DFT results

Crystal, Case, Theory, Remark, Zero-point correction to the transition-state energy (relative to the separated reactants) [eV]
bare Cu(100), "reaction CoCp(CO)2 → Co(C5H5)(CO)* + CO* (dissociative adsorption), 1.01 nm² cell", r2SCAN+rVV10, a structure isn't fully relaxed, -0.07